According to r2SCAN, Bi4Y3InO12 (space group P1) has an average bond length from Y to its 6 closest atoms of 2.280 Å.

According to r2SCAN, YBiMo2N6 (space group C2/c) has an average bond length from Y to its 6 closest atoms of 2.383 Å and an average bond length from Bi to its 6 closest atoms of 2.620 Å.

According to r2SCAN, Y3GaCu4O8 (space group C2/m) has an average bond length from Y to its 6 closest atoms of 2.264 Å and an average bond length from Ga to its 6 closest atoms of 2.086 Å.

At the r2SCAN level, YInCu2Sn2S6 (space group C2) shows an average bond length from Y to its 6 closest atoms of 2.750 Å and an average bond length from In to its 6 closest atoms of 2.671 Å.

According to r2SCAN, Mg3YScCo2 (space group C2/m) has an average bond length from Y to its 6 closest atoms of 2.802 Å and an average bond length from Sc to its 6 closest atoms of 2.741 Å.

At the r2SCAN level, La3Y3P2S4 (space group Cm) shows an average bond length from Y to its 6 closest atoms of 2.837 Å and an average bond length from La to its 6 closest atoms of 2.935 Å.

At the PBEsol level, Tb3Y2Ru2O12 (space group C2/m) shows an average bond length from Y to its 6 closest atoms of 2.309 Å and an average bond length from Tb to its 6 closest atoms of 2.264 Å.